At the DFT-r2SCAN level, tetragonal Ag4Au5Ge (silver gold germanide) (P4/mmm) shows a theoretical band gap of 0.00 eV.